Relaxed structures from a DFT study of these cases:
- an As dangling bond (backed by one Al, one Ga and one In) with added NH2 near the interface of Al2O3 on As-terminated In0.5Ga0.5As(001)
- an As dangling bond (backed by one Al, one Ga and one In) near the interface of Al2O3 on As-terminated In0.5Ga0.5As(001)

They can include metastable forms and reference structures, such as a clean host or a free molecule. Learned potentials proposed many of the starting structures, and made any amorphous part.

A periodic cell (Al58As56Ga24H5In24NO81), relaxed in r2SCAN:
249
Lattice="11.849 0 0 0 11.7451 0 -0.5169 -0.4714 31.2563" pbc="T T T"
As 0.994 0.73 0.239
As 7.931 2.042 0.266
As 3.749 4.14 0.3
As 8.146 7.7 0.281
As 10.677 4.794 0.415
As 0.731 6.423 0.549
As 3.515 9.353 0.624
As 9.623 9.67 0.665
In 11.787 2.7 1.588
In 5.812 8.688 1.602
Ga 2.691 11.458 1.641
Ga 8.504 -0.021 1.753
In 5.728 3.035 1.767
Ga 9.053 5.912 1.887
In 11.735 8.562 1.89
Ga 2.594 5.463 2.076
As 4.146 1.292 3.056
As 10.084 1.324 3.136
As 7.456 4.408 3.176
As 4.187 7.081 3.165
As 7.265 10.141 3.247
As 1.427 10.096 3.311
As 1.298 3.993 3.458
As 10.166 7.272 3.539
Ga 8.72 2.783 4.619
Ga 2.857 2.648 4.742
In 5.743 5.688 4.731
Ga 2.826 8.576 4.669
In 5.664 11.629 4.685
In 11.61 11.569 4.69
Ga 8.667 8.719 4.798
In 11.68 5.632 4.878
As 7.338 1.325 6.115
As 1.429 1.227 6.183
As 4.185 4.165 6.191
As 10.01 4.182 6.233
As 1.477 7.156 6.201
As 7.303 7.2 6.203
As 4.137 10.09 6.16
As 10.057 10.145 6.234
In 11.696 2.736 7.641
Ga 2.817 5.666 7.631
Ga 8.689 11.627 7.634
In 5.779 2.737 7.682
Ga 8.669 5.717 7.655
In 11.685 8.627 7.652
In 5.733 8.672 7.684
Ga 2.776 11.522 7.66
As 4.156 1.26 9.123
As 10.073 1.299 9.105
As 1.428 4.238 9.097
As 7.328 4.26 9.144
As 4.145 7.144 9.101
As 10.055 7.172 9.116
As 1.421 10.086 9.145
As 7.349 10.158 9.117
In 5.769 -0.16 10.638
Ga 2.796 2.77 10.552
Ga 8.736 2.793 10.551
In 5.708 5.71 10.62
In 11.64 5.674 10.572
Ga 2.783 8.581 10.578
Ga 8.706 8.683 10.583
In 11.667 11.583 10.583
As 1.399 1.358 12.015
As 7.38 1.385 12.047
As 1.375 7.138 12.034
As 7.316 7.207 12.033
As 4.191 10.021 12.019
As 4.13 4.209 12.086
As 10.089 4.183 12.074
As 10.087 10.138 12.07
Ga 2.805 -0.18 13.324
Ga 8.673 5.693 13.422
Ga 8.775 -0.038 13.503
Ga 2.683 5.643 13.51
In -0.175 8.633 13.531
In -0.151 2.769 13.627
In 5.811 2.822 13.582
In 5.765 8.621 13.627
As 4.15 1.229 14.804
As 1.435 10.235 14.837
As 9.979 7.125 14.89
As 7.427 10.26 14.91
As 4.015 7.094 14.955
As 7.332 4.409 15.073
As 10.139 1.323 15.166
As 1.399 4.23 15.166
Ga 2.861 8.846 16.288
Ga 8.795 8.768 16.33
In 5.636 -0.214 16.386
Ga 2.795 2.504 16.426
Ga 8.711 2.919 16.479
In 11.538 5.777 16.498
In -0.079 -0.246 16.641
In 5.533 5.708 16.598
As 0.766 7.964 17.519
As 6.593 7.968 17.517
H 8.432 0.32 17.751
As 2.136 0.568 17.799
As 7.328 1.36 17.777
As 4.575 3.5 17.77
As 10.65 9.45 17.946
As 4.674 9.593 17.878
As 9.99 4.519 18.253
H 1.086 7.668 18.971
Al 3.022 3.981 19.437
O 9.639 -0.214 19.74
O 1.421 4.696 19.742
O 6.897 5.919 19.826
Al -0.152 3.78 19.859
Al 6.939 7.873 19.907
O 0.017 1.996 19.957
Al 8.65 5.735 19.979
Al 1.592 1.093 20.081
Al 7.485 1.774 20.199
O 6.967 9.65 20.172
O 4.557 0.397 20.306
O 8.788 7.512 20.405
Al 10.426 1.084 20.497
O 9.154 2.364 20.522
Al 8.361 10.699 20.511
O 2.759 2.53 20.645
O 3.838 5.196 20.55
Al 5.658 10.86 20.617
Al 4.521 2.011 20.748
O 6.126 2.835 20.707
Al 5.493 5.779 20.875
O 7.159 0.196 20.959
Al 2.147 5.876 21.028
O 5.473 7.549 21.077
O 1.161 -0.074 21.287
O 2.653 7.555 21.388
O 11.164 3.895 21.588
O 8.762 4.991 21.612
O 0.401 6.428 21.58
Al 9.871 8.277 21.656
O -0.283 8.937 21.83
O 9.151 9.902 21.878
Al 9.355 3.355 22.017
Al 4.161 8.357 21.992
O 4.761 10.072 22.001
O 10.522 0.777 22.277
O 6.258 5.168 22.405
Al 1.1 7.893 22.364
Al 0.676 10.442 22.366
O 4.433 2.702 22.487
Al 6.199 3.368 22.461
O 2.001 4.802 22.49
O 7.816 2.589 22.648
Al 0.199 5.03 22.617
Al 2.733 3.239 22.745
Al 7.947 5.937 22.926
O 9.333 7.19 22.989
O 1.965 9.435 23.009
Al 9.762 10.889 23.213
Al 11.432 1.883 23.337
O 1.261 2.458 23.31
Al 4.822 11.017 23.561
O 5.914 0.786 23.734
O 10.117 3.035 23.678
O 4.127 7.749 23.696
O 11.438 10.766 23.816
O 8.504 0.067 24.013
Al 7.493 1.519 24.02
O 3.558 0.549 24.099
O 1.244 7.34 24.062
O 7.127 7.12 24.194
O 6.137 3.181 24.311
O -0.392 5.203 24.305
Al 4.658 1.974 24.431
O 8.326 4.893 24.401
O 6.171 10.057 24.352
Al 2.608 8.602 24.534
O 9.094 9.478 24.522
O 3.251 3.335 24.609
Al 8.847 7.756 24.617
Al 5.432 7.218 24.751
O 3.797 10 24.826
Al 9.975 4.326 24.905
O -0.021 1.437 25.017
Al 7.751 10.485 24.955
Al 6.701 4.638 25.13
Al 1.543 2.424 25.21
O 5.153 5.518 25.255
Al 0.832 6.119 25.289
Al -0.112 -0.252 25.398
Al 3.046 -0.267 25.654
O 7.913 1.688 25.821
Al 3.631 4.656 25.794
O 2.489 5.928 25.884
O 1.378 10.78 25.934
O 9.594 7.001 25.964
Al 5.355 9.885 25.966
O 1.001 3.713 26.244
O 2.49 1.334 26.262
O 4.965 1.989 26.258
O 5.393 8.13 26.277
O 2.249 8.48 26.286
O 10.339 0.057 26.487
O 9.879 3.482 26.454
Al 9.549 1.688 26.604
O 7.146 10.285 26.589
Al 6.572 2.333 26.794
O 6.82 4.1 26.778
O 0.332 6.732 26.882
O 4.44 11.13 26.86
Al 10.627 7.557 27.247
O 11.169 9.263 27.273
Al 1.163 9.588 27.335
O 3.548 3.897 27.442
Al 2.174 7.027 27.412
Al 3.52 2.069 27.527
Al 1.137 3.679 27.982
Al 5.256 7.647 27.998
Al 10.648 10.839 27.996
O 3.864 6.582 28.083
Al 9.722 3.723 28.312
Al 7.712 10.034 28.259
O 9.4 1.948 28.375
Al 6.763 4.826 28.387
O 6.588 6.566 28.443
O 8.391 8.465 28.391
O 0.489 11.146 28.378
O 6.915 2.053 28.467
O 1.868 2.134 28.586
O 1.811 8.462 28.638
Al 4.775 11.234 28.625
O -0.465 4.122 28.69
O 1.728 5.309 28.708
O 9.073 11.124 28.732
O 8.482 4.918 28.775
O 10.381 6.766 28.844
O 4.742 9.171 28.759
O 4.469 1.339 28.876
Al 3.665 5.013 28.923
O 6.568 11.193 29.001
Al 8.457 6.856 29.104
Al 8.02 0.822 29.226
O 3.003 11.043 29.173
Al 1.588 0.475 29.342
O 5.412 4.09 29.263
Al -0.046 5.737 29.38
Al 3.1 9.284 29.566
Al 5.651 2.344 29.737
H 9.512 9.404 30.486
N 3.799 5.45 30.774
H 4.741 5.676 31.078
H 3.181 6.179 31.139

A periodic cell (Al58As56Ga24H5In24NO81), relaxed in HSE06:
249
Lattice="11.849 0 0 0 11.7451 0 -0.5169 -0.4714 31.2563" pbc="T T T"
As 0.971 0.723 0.226
As 7.922 2.045 0.253
As 3.738 4.141 0.289
As 8.127 7.701 0.283
As 10.662 4.788 0.399
As 0.704 6.414 0.537
As 3.485 9.332 0.616
As 9.6 9.658 0.664
In 11.774 2.698 1.573
In 5.79 8.697 1.587
Ga 2.675 11.454 1.625
Ga 8.486 -0.023 1.743
In 5.707 3.03 1.754
Ga 9.033 5.901 1.874
In 11.716 8.554 1.873
Ga 2.578 5.468 2.062
As 4.131 1.288 3.042
As 10.07 1.325 3.12
As 4.173 7.087 3.149
As 7.431 4.399 3.162
As 7.24 10.141 3.232
As 1.402 10.092 3.292
As 1.274 3.996 3.44
As 10.151 7.266 3.522
Ga 8.701 2.778 4.608
Ga 2.834 2.646 4.726
In 5.723 5.687 4.714
Ga 2.803 8.575 4.657
In 5.642 11.626 4.673
In 11.59 11.565 4.672
Ga 8.646 8.714 4.782
In 11.658 5.63 4.864
As 7.313 1.321 6.104
As 4.119 10.089 6.148
As 1.403 1.225 6.168
As 4.168 4.165 6.174
As 9.995 4.18 6.221
As 1.451 7.154 6.189
As 7.28 7.196 6.188
As 10.041 10.142 6.217
In 11.676 2.734 7.629
Ga 2.796 5.664 7.62
Ga 8.649 5.715 7.645
In 11.663 8.626 7.639
Ga 2.754 11.522 7.649
Ga 8.669 11.623 7.622
In 5.758 2.738 7.666
In 5.713 8.669 7.668
As 4.139 1.262 9.111
As 10.057 1.297 9.093
As 1.402 4.236 9.086
As 7.302 4.258 9.132
As 4.129 7.144 9.089
As 10.039 7.172 9.105
As 1.395 10.085 9.134
As 7.324 10.153 9.104
Ga 2.776 2.771 10.544
Ga 8.714 2.79 10.54
In 5.75 -0.16 10.623
In 5.687 5.71 10.608
In 11.622 5.675 10.561
Ga 2.763 8.582 10.567
Ga 8.687 8.682 10.574
In 11.647 11.582 10.574
As 1.374 1.359 12.007
As 7.355 1.381 12.037
As 1.353 7.138 12.026
As 7.291 7.206 12.024
As 4.177 10.024 12.007
As 4.115 4.211 12.078
As 10.072 4.184 12.062
As 10.07 10.138 12.063
Ga 2.789 -0.176 13.315
Ga 8.651 5.692 13.412
Ga 8.755 -0.038 13.497
Ga 2.666 5.646 13.504
In -0.192 8.635 13.523
In -0.172 2.772 13.615
In 5.791 2.822 13.572
In 5.745 8.623 13.615
As 4.133 1.235 14.802
As 1.418 10.234 14.827
As 9.963 7.126 14.879
As 7.397 10.259 14.904
As 4.002 7.101 14.951
As 7.308 4.408 15.065
As 10.124 1.327 15.158
As 1.372 4.234 15.157
Ga 8.777 8.77 16.314
Ga 2.842 8.851 16.286
In 5.617 -0.207 16.379
Ga 2.772 2.514 16.421
Ga 8.696 2.925 16.475
In 11.517 5.784 16.49
In -0.087 -0.239 16.619
In 5.513 5.71 16.587
As 0.733 7.976 17.5
As 6.568 7.971 17.507
H 8.421 0.321 17.739
As 2.129 0.561 17.786
As 7.313 1.358 17.768
As 4.568 3.499 17.76
As 10.634 9.465 17.916
As 4.67 9.594 17.865
As 9.983 4.516 18.248
H 1.05 7.679 18.951
Al 3.014 3.97 19.439
O 9.615 -0.21 19.736
O 1.415 4.684 19.743
O 6.887 5.921 19.825
Al -0.159 3.771 19.859
Al 6.923 7.869 19.9
O 0.002 1.986 19.951
Al 8.639 5.736 19.978
Al 1.574 1.077 20.073
Al 7.472 1.764 20.192
O 6.953 9.644 20.171
O 4.541 0.382 20.305
O 8.777 7.511 20.399
Al 10.409 1.081 20.495
O 9.137 2.362 20.518
O 3.83 5.189 20.548
Al 8.345 10.697 20.504
O 2.753 2.516 20.643
Al 5.643 10.851 20.613
Al 4.51 1.993 20.75
O 6.11 2.818 20.705
O 7.14 0.188 20.949
Al 5.483 5.774 20.871
Al 2.141 5.864 21.03
O 5.459 7.541 21.074
O 1.129 -0.091 21.273
O 2.642 7.545 21.385
O 11.157 3.885 21.586
O 8.754 4.987 21.608
O 0.4 6.41 21.58
Al 9.845 8.276 21.656
O -0.304 8.916 21.829
O 9.142 9.906 21.87
Al 9.343 3.349 22.012
Al 4.148 8.35 21.988
O 4.747 10.065 21.999
O 10.506 0.778 22.274
O 6.25 5.156 22.397
Al 1.088 7.88 22.357
Al 0.647 10.428 22.355
O 4.424 2.69 22.485
Al 6.188 3.356 22.455
O 1.997 4.79 22.488
O 7.804 2.582 22.644
Al 0.199 5.014 22.616
Al 2.727 3.228 22.736
Al 7.933 5.924 22.923
O 9.296 7.191 22.982
O 1.94 9.426 22.998
Al 9.74 10.887 23.212
Al 11.424 1.883 23.323
O 1.251 2.459 23.299
Al 4.806 11.012 23.56
O 5.901 0.781 23.736
O 10.108 3.032 23.668
O 4.112 7.749 23.692
O 11.415 10.761 23.809
O 8.484 0.062 24.014
Al 7.476 1.517 24.017
O 3.551 0.542 24.095
O 1.235 7.331 24.053
O 7.104 7.094 24.204
O 6.128 3.176 24.306
O -0.4 5.195 24.303
Al 4.646 1.968 24.428
O 8.318 4.886 24.396
O 6.147 10.051 24.351
Al 2.589 8.599 24.521
O 9.059 9.472 24.507
O 3.239 3.327 24.599
Al 8.82 7.75 24.613
Al 5.408 7.208 24.75
O 3.776 9.996 24.82
Al 9.966 4.315 24.895
Al 7.725 10.482 24.947
O -0.021 1.431 24.996
Al 6.683 4.643 25.114
Al 1.538 2.418 25.197
O 5.127 5.508 25.244
Al 0.818 6.122 25.285
Al -0.122 -0.25 25.386
Al 3.034 -0.27 25.647
O 7.898 1.689 25.815
Al 3.606 4.647 25.788
O 2.473 5.926 25.883
O 1.363 10.782 25.927
O 9.584 7.018 25.956
Al 5.335 9.875 25.961
O 1.002 3.703 26.235
O 2.482 1.33 26.251
O 4.951 1.992 26.25
O 5.37 8.122 26.273
O 2.222 8.48 26.268
O 9.866 3.476 26.446
O 10.338 0.071 26.482
Al 9.528 1.689 26.603
O 7.126 10.272 26.58
Al 6.556 2.344 26.778
O 6.803 4.109 26.765
O 0.32 6.734 26.879
O 4.424 11.124 26.851
Al 10.614 7.561 27.241
O 11.154 9.267 27.269
Al 1.145 9.589 27.325
O 3.532 3.894 27.436
Al 2.161 7.036 27.398
Al 3.506 2.067 27.518
Al 1.13 3.672 27.972
Al 5.237 7.644 27.996
Al 10.639 10.845 27.985
O 3.842 6.583 28.082
Al 7.697 10.034 28.248
Al 9.705 3.724 28.306
O 9.381 1.951 28.369
O 6.902 2.054 28.448
Al 6.746 4.827 28.377
O 6.568 6.566 28.441
O 8.369 8.466 28.397
O 0.48 11.142 28.371
O 1.859 2.127 28.576
O 1.805 8.47 28.619
Al 4.763 11.234 28.613
O 11.371 4.117 28.672
O 1.713 5.294 28.707
O 9.059 11.126 28.711
O 8.463 4.92 28.763
O 10.364 6.763 28.831
O 4.731 9.17 28.753
O 4.459 1.337 28.862
Al 3.639 5.012 28.913
O 6.556 11.194 28.988
Al 8.439 6.857 29.1
Al 8.001 0.821 29.209
O 2.998 11.044 29.173
Al 1.579 0.471 29.335
O 5.401 4.086 29.252
Al -0.064 5.729 29.363
Al 3.09 9.286 29.556
Al 5.642 2.342 29.717
H 9.473 9.402 30.484
N 3.785 5.433 30.765
H 4.73 5.661 31.053
H 3.175 6.168 31.125
